* GaVC2 in R3m, Ti substituting for V, 1 in 7: vdW-DF-cx calculated widest band gap in the vicinity of the Fermi level 0.612 eV, calculated occupied-unoccupied gap 0.000 eV
* spinel zinc gallate in Fd-3m, neutral gallium vacancy defect (VGa), 28-atom supercell, referenced to the pure elements: MACE-MPA-0 (machine-learned potential) E_form 8.9 eV
* germanium-IV: DFT (LDA) density of electronic states g(E) within roughly 0.2 eV on either side of the Fermi level 0.198 states/eV per atom
* NbMn2Al(110) in Fm-3m, film 4.2 angstroms in thickness: DFT-PBE density of electronic states g(E) within roughly 0.2 eV on either side of the Fermi level 0.815 states/eV per atom, spin polarisation of the electronic states near the Fermi level -31.17 %, highest spin magnetic moment among all atomic sites 2.179 μ_B
* Cd5STe4(11-20) in R3m, film 4.5 angstroms in thickness: PBE+D3 electron affinity (EA) 3.1 eV
* ScAl3N4 in Pm-3m, neutral nitrogen vacancy defect (VN) (next to 4 Al and 2 Sc), calculated in a cell of 32 atoms: DFT-r2SCAN total magnetization of the cell 1 μ_B, highest spin magnetic moment among all atomic sites 0.079 μ_B
* LiB2C4 in Amm2, (010) surface, 7.9 Å film: RPBE vacuum work function 5.8 eV
* D023 zirconium trialuminide(100), film 6.0 angstroms in thickness: r²SCAN+D3(BJ) density of electronic states g(E) within roughly 0.2 eV on either side of the Fermi level 0.602 states/eV per atom
* Li2AgCd(110) in F-43m, film 9.1 angstroms in thickness: SevenNet-0 (machine-learned potential) surface formation energy 0.6 J/m2
* NiZnInBi in P3m1, (11-20) surface, 6.4 Å film: MACE-MPA-0 (machine-learned potential) surface formation energy 0.6 J/m2
* Ag2CuAl2(001) in Immm, film 6.8 angstroms in thickness: DFT-PBE (remark: doubtful) density of electronic states g(E) within roughly 0.2 eV on either side of the Fermi level 0.558 states/eV per atom
* w-boron nitride in P63mc, neutral boron vacancy defect (VB), 48-atom cell, B-rich growth conditions: DFT (LDA) (remark: doubtful: it includes the strain energy of another functional's geometry) E_form 8.8 eV
* MnNiCl4 in Cmmm, substitutional gallium on the nickel site (GaNi), 1 out of 4: DFT-PBE lattice parameter a 8.412 Å, cell length b 8.523 Å, unit cell dimension c 3.600 Å, average distance from the dopant site to its 6 nearest neighbors 2.445 Å, per-atom volume change ΔV/V0 3.712 %
* BTO in Cmm2, substitutional nitrogen on the oxygen site (NO) (6-fold site), 1-in-18 doping, with +2.4% equibiaxial strain parallel to (110): DFT-r2SCAN total magnetization of the cell 1 μ_B, highest spin magnetic moment among all atomic sites 0.625 μ_B
* wurtzite MgO in P63mc, (11-20) surface, 13.2 Å film: DFT-HSE06 electron affinity (EA) 2.0 eV; vs lab value: MgO (Fm-3m): electron affinity = 1 eV
* PtAu(11-20) in P-6m2, film 6.9 angstroms in thickness: DFT-PBEsol surface formation energy 1.7 J/m2